First-principles data

compound, method, remark, result
a-Zr0.47Al0.31Hf0.11Y0.11O1.79, r2SCAN+rVV10, a learned potential made the glass, harmonic heat capacity (500 K) 0.560 J/(g K); harmonic heat capacity (600 K) 0.582 J/(g K)
amorphous Bi55Zr23Ta22 oxide, r2SCAN+rVV10, a learned potential made the glass, harmonic heat capacity (100 K) 0.136 J/(g K); harmonic heat capacity (150 K) 0.188 J/(g K); harmonic heat capacity (200 K) 0.227 J/(g K); harmonic heat capacity (250 K) 0.255 J/(g K); harmonic heat capacity (300 K) 0.275 J/(g K); harmonic heat capacity (400 K) 0.301 J/(g K)
amorphous Fe0.62B0.2Mo0.1W0.08 alloy, DFT-r2SCAN, a learned potential made the glass, harmonic heat capacity (100 K) 0.189 J/(g K); harmonic heat capacity (150 K) 0.263 J/(g K); harmonic heat capacity (200 K) 0.308 J/(g K); harmonic heat capacity (250 K) 0.335 J/(g K); harmonic heat capacity (300 K) 0.353 J/(g K); harmonic heat capacity (400 K) 0.374 J/(g K)
amorphous Ga28Ge28Se44, r2SCAN+rVV10, a learned potential made the glass, harmonic heat capacity (500 K) 0.328 J/(g K); harmonic heat capacity (600 K) 0.330 J/(g K)